Simulation summary

LDA predicts that CaMg (Pm3̄m) (remark: doubtful) has an avg. Fermi velocity vF of 5.104 10⁵ m/s and a Poisson's ratio νH in the Hill approximation of 0.270.
OFR2 predicts that GaAlNBi (P3m1) (remark: doubtful) has an avg. Fermi velocity vF of 8.137 10⁵ m/s.
PBEsol gives AuCuIn₂ (P6̄m2) (remark: doubtful) an avg. Fermi velocity vF of 9.341 10⁵ m/s.
PBEsol+SOC predicts that delta-TaN (Fm-3m) (remark: doubtful) has an avg. Fermi velocity vF of 9.410 10⁵ m/s.
PBEsol gives HoSe₂Tl (R3̄m) an avg. Fermi velocity vF of 0.394 10⁵ m/s, a spin polarization ratio near the Fermi energy of -95.08 % and a largest atomic spin magnetic moment of 3.747 μB.
r2SCAN gives MoTaW₂ (Fm3̄m) (remark: doubtful) an avg. Fermi velocity vF of 8.276 10⁵ m/s.
HSE06 predicts that ZnIn2 (Fm-3m) (remark: doubtful) has an avg. Fermi velocity vF of 14.96 10⁵ m/s.
PBEsol predicts that RuCuPtAl (F-43m) has an avg. Fermi velocity vF of 2.545 10⁵ m/s and a spin polarization ratio near the Fermi energy of -12.47 %.
r2SCAN predicts that RhTeZn (F4̄3m) (+1.2% equibiaxial strain in (110)) has an avg. Fermi velocity vF of 6.429 10⁵ m/s, an E_strained − E_unstrained of 1.801 meV atom⁻¹ and a mean biaxial stress (tension positive) of 1.169 GPa.
PBEsol gives InGaAs2 (Pmm2) (remark: doubtful) an avg. Fermi velocity vF of 10.54 10⁵ m/s.
r2SCAN predicts that IrY₂Zn (P4/mmm) (remark: doubtful) has an avg. Fermi velocity vF of 5.571 10⁵ m/s.
r2SCAN predicts that AuAgIn2 (P3m1) (at 2 GPa) (remark: doubtful) has an avg. Fermi velocity vF of 10.03 10⁵ m/s.
HSE06 gives GaSr₃ (P4/mmm) (remark: doubtful) an avg. Fermi velocity vF of 4.130 10⁵ m/s.
HSEsol predicts that AgAuNiSn (P3m1) (under 5 GPa pressure) (remark: doubtful) has an avg. Fermi velocity vF of 5.781 10⁵ m/s.
TASK predicts that 3R-NbS₂ (+1% [112̄0] uniaxial strain) has an avg. Fermi velocity vF of 2.220 10⁵ m/s.
rev-vdW-DF2 predicts that Bi₂In (P6/mmm) (under uniaxial strain of +1.6% in the [11̄00] direction, other dimensions fixed) (remark: doubtful) has an avg. Fermi velocity vF of 10.13 10⁵ m/s.
r2SCAN gives TiTe3 (P4/mmm) (on the lattice of SnTe3) (remark: doubtful) an avg. Fermi velocity vF of 7.385 10⁵ m/s.
MS2 predicts that GePt (P6₃/mmc) (remark: doubtful) has an avg. Fermi velocity vF of 8.165 10⁵ m/s.
LDA predicts that PdSc₂Zr (P4/mmm) (-1% equibiaxial strain in (001)) has an avg. Fermi velocity vF of 2.882 10⁵ m/s.
PBEsol predicts that MoN₂Zr (P4/mmm) (remark: doubtful) has an avg. Fermi velocity vF of 5.038 10⁵ m/s.
WC gives ordered Ge₀.₇₅Sn₀.₂₅ (Fm3̄m) (remark: doubtful) an avg. Fermi velocity vF of 10.91 10⁵ m/s.
v2-sregTM predicts that α-Ta2C (P-3m1) (-4.5% biaxial strain in the (10-10) plane, other dimensions held) (remark: doubtful) has an avg. Fermi velocity vF of 4.269 10⁵ m/s.
GW (G0W0 from PBE) predicts that CsCl-type InPd (+3% equibiaxial strain in (111)) (remark: doubtful) has an avg. Fermi velocity vF of 9.603 10⁵ m/s.
PBEsol gives BaGeRhSr (R3m) (-3% equibiaxial strain in (0001)) (remark: doubtful) an avg. Fermi velocity vF of 2.342 10⁵ m/s.
r2SCAN predicts that CaNiO₂ (P4/mmm) (remark: doubtful) has an avg. Fermi velocity vF of 2.431 10⁵ m/s and a largest atomic spin magnetic moment of 0.514 μB.
rMS-RPBEl predicts that YBi (Pm-3m) (remark: doubtful) has an avg. Fermi velocity vF of 3.592 10⁵ m/s.
MS-B86bl gives PbSe (Pm3̄m) (under 4 GPa pressure) an avg. Fermi velocity vF of 5.569 10⁵ m/s.
rSCAN gives gamma-ZrH (P42/mmc) (-0.8% biaxial strain in the (001) plane) (remark: doubtful) an avg. Fermi velocity vF of 3.383 10⁵ m/s.
OFR2 gives HfPd2In (P4/mmm) (remark: doubtful) an avg. Fermi velocity vF of 5.265 10⁵ m/s.
PBEsol gives CsCl-type FeSi (remark: doubtful) an avg. Fermi velocity vF of 1.659 10⁵ m/s.
LDA gives Ag₃Cu (Pm3̄m) an avg. Fermi velocity vF of 9.652 10⁵ m/s.
SG4 gives TiSi (P4/mmm) (on the lattice of TiAl) an avg. Fermi velocity vF of 4.429 10⁵ m/s, an elastic constant C11 of 187.4 GPa, an elastic constant C12 of 9.43 GPa, an elastic constant C13 of 54.51 GPa, an elastic constant C33 of 167.0 GPa and an elastic constant C44 of 43.75 GPa.